First-principles data

DFT-r2SCAN predicts that LiMoO3 in R3c, #161 has a mass per unit volume of 4.90 g/cm^3, an energy relative to competing phases of 68 meV/atom, a cohesive energy Ec of 5.34 eV atom⁻¹ and an electronic DOS g(EF) of 0.29 per eV per atom.

r2SCAN+U gives Sr2FeAuO6 in C2/m, #12 a mass per unit volume of 7.06 g/cm^3.

r2SCAN+rVV10 gives TlBiCdTe3 in P63mc, #186 a mass per unit volume of 7.17 g/cm^3, an energy relative to competing phases of 28 meV/atom and a cohesive energy Ec of 2.66 eV atom⁻¹.

DFT-r2SCAN gives lithium nickel oxide in I41/amd, #141 a mass per unit volume of 4.99 g/cm^3, an energy relative to competing phases of 33 meV/atom, a cohesive energy Ec of 4.50 eV atom⁻¹ and an electronic DOS g(EF) of 0.15 per eV per atom. In the lab, LiNiO2 (layered, R-3m) shows a density of 4.8 g/cm³ (theoretical (crystallographic) density).

r2SCAN+rVV10 predicts that rubidium tetratitanate in C2/m, #12 has a mass per unit volume of 4.08 g/cm^3, an energy relative to competing phases of -9 meV/atom and a cohesive energy Ec of 6.29 eV atom⁻¹.

r2SCAN+rVV10 predicts that Cs4Cu2Fe4O9 in P-1, #2 has a mass per unit volume of 4.80 g/cm^3 and a cohesive energy Ec of 4.55 eV atom⁻¹.

DFT-r2SCAN gives aluminum fluoride in Cmmm, #65 a mass per unit volume of 2.97 g/cm^3, an energy relative to competing phases of 17 meV/atom and a cohesive energy Ec of 5.41 eV atom⁻¹. In experiments on AlF3 (R-3c), the density is 3.07 g/cm³ (288 to 298 K) and the cohesive energy is 5.35 eV per atom (heats of formation).

DFT-r2SCAN predicts that lanthanum manganite in Pm-3m, #221 has a mass per unit volume of 6.78 g/cm^3, an energy relative to competing phases of 43 meV/atom, a cohesive energy Ec of 6.10 eV atom⁻¹ and an electronic DOS g(EF) of 0.10 per eV per atom. When LaMnO3 (Pnma) is measured, the density is 6.84 g/cm³. When LaMnO3 (perovskite, Pnma) is measured, the cohesive energy is 6.084 eV per atom.

DFT-r2SCAN predicts that YMg2Rh3 in P-3m1 has a mass per unit volume of 7.49 g/cm^3, an energy relative to competing phases of -10 meV/atom, a cohesive energy Ec of 4.61 eV atom⁻¹ and an electronic DOS g(EF) of 0.44 per eV per atom.

r2SCAN+rVV10 predicts that Hf2OsTe2 in R3m, #160 has a mass per unit volume of 10.33 g/cm^3, an energy relative to competing phases of 530 meV/atom, a cohesive energy Ec of 5.76 eV atom⁻¹ and an electronic DOS g(EF) of 0.39 per eV per atom.

r2SCAN+U gives Cs2TiVF6 in C2/m, #12 a mass per unit volume of 4.23 g/cm^3 and an energy relative to competing phases of 105 meV/atom.

DFT-r2SCAN gives Sc4UN5 in I4/mmm a mass per unit volume of 6.68 g/cm^3, an energy relative to competing phases of 51 meV/atom, a cohesive energy Ec of 6.55 eV atom⁻¹ and an electronic DOS g(EF) of 0.27 per eV per atom.

DFT-r2SCAN gives Ca2TiReO6 in P21/m, #11 a mass per unit volume of 5.96 g/cm^3 and a cohesive energy Ec of 6.23 eV atom⁻¹.

DFT-r2SCAN gives BaSrFe4O8 in P21, #4 a mass per unit volume of 4.45 g/cm^3, an energy relative to competing phases of 28 meV/atom and a cohesive energy Ec of 5.38 eV atom⁻¹.

DFT-PBE gives scheelite-type strontium molybdate a mass per unit volume of 4.52 g/cm^3, an energy relative to competing phases of -331 meV/atom and a cohesive energy Ec of 5.98 eV atom⁻¹. Experiment gives it a density of 4.701 g/cm³ (tetragonal, 298 K).

r2SCAN+U predicts that Cu3CoO6 in R-3, #148 has a mass per unit volume of 5.95 g/cm^3 and an energy relative to competing phases of 123 meV/atom.

DFT-r2SCAN gives ZrSeS2 in Pnma a mass per unit volume of 4.32 g/cm^3, an energy relative to competing phases of -3 meV/atom and a cohesive energy Ec of 4.90 eV atom⁻¹.

r2SCAN+rVV10 gives NiTcI6 in P42/m, #84 a mass per unit volume of 5.31 g/cm^3, an energy relative to competing phases of 41 meV/atom and a cohesive energy Ec of 2.75 eV atom⁻¹.

DFT-r2SCAN predicts that MgCuSn in Pnma, #62 has a mass per unit volume of 6.05 g/cm^3, a cohesive energy Ec of 3.04 eV atom⁻¹ and an electronic DOS g(EF) of 0.228 per eV per atom.

r2SCAN+rVV10 gives calcium carbonate in P21/m, #11 a mass per unit volume of 2.92 g/cm^3, an energy relative to competing phases of 22 meV/atom and a cohesive energy Ec of 6.16 eV atom⁻¹. In the lab, CaCO3 (R-3c) shows a cohesive energy of 2849.3 kJ/mol (298 K, enthalpy of atomisation at 298.15 K). In the lab, CaCO3 (calcite, R-3c) shows a density of 2.7 g/cm³.

r2SCAN+rVV10 gives Hf3TaAs2Te3 in R3m, #160 a mass per unit volume of 9.79 g/cm^3, a cohesive energy Ec of 5.48 eV atom⁻¹ and an electronic DOS g(EF) of 0.34 per eV per atom.

DFT-PBE gives CsTlI4 in P6222, #180 a mass per unit volume of 3.09 g/cm^3, an energy relative to competing phases of 48 meV/atom and a cohesive energy Ec of 2.07 eV atom⁻¹.

r2SCAN+rVV10 predicts that CsHoF4 in C2/m, #12 has a mass per unit volume of 5.29 g/cm^3 and an energy relative to competing phases of 41 meV/atom.

DFT-r2SCAN predicts that MnCu2Zn in Fm-3m, #225 has a mass per unit volume of 8.05 g/cm^3, a cohesive energy Ec of 3.20 eV atom⁻¹ and an electronic DOS g(EF) of 0.40 per eV per atom.

DFT-PBE gives ZrVSi in P4/nmm, #129 a mass per unit volume of 5.74 g/cm^3, an energy relative to competing phases of -60 meV/atom, a cohesive energy Ec of 6.14 eV atom⁻¹ and an electronic DOS g(EF) of 0.49 per eV per atom.

DFT-r2SCAN predicts that CdNiF6 in R-3, #148 has a mass per unit volume of 4.83 g/cm^3, an energy relative to competing phases of -106 meV/atom and a cohesive energy Ec of 3.40 eV atom⁻¹.

r2SCAN+rVV10 predicts that BaBiTeS2 in P21/c has a mass per unit volume of 5.85 g/cm^3, an energy relative to competing phases of 44 meV/atom, a cohesive energy Ec of 3.85 eV atom⁻¹ and an electronic DOS g(EF) of 0.24 per eV per atom.

r2SCAN+U+rVV10 gives MnO in P42/mnm a mass per unit volume of 4.28 g/cm^3 and an energy relative to competing phases of 65 meV/atom. In experiments on MnO (manganosite, Fm-3m), the density is 5.365 g/cm³ (from cell volume).

DFT-r2SCAN predicts that Bi3SbF12 in Pm, #6 has a mass per unit volume of 7.12 g/cm^3 and a cohesive energy Ec of 3.81 eV atom⁻¹.

DFT-r2SCAN predicts that BaPd(IO3)4 in P1, #1 has a mass per unit volume of 5.15 g/cm^3, an energy relative to competing phases of -6 meV/atom and a cohesive energy Ec of 3.24 eV atom⁻¹.

DFT-r2SCAN predicts that rubidium hexafluorosilicate in P-3m1, #164 has a mass per unit volume of 3.86 g/cm^3, an energy relative to competing phases of 7 meV/atom and a cohesive energy Ec of 4.66 eV atom⁻¹. In the lab, Rb2SiF6 (Fm-3m) shows a density of 3.332 g/cm³ (293 K).

DFT-r2SCAN gives Y6NiTl2 in Immm a mass per unit volume of 6.59 g/cm^3, an energy relative to competing phases of 30 meV/atom, a cohesive energy Ec of 4.07 eV atom⁻¹ and an electronic DOS g(EF) of 0.64 per eV per atom.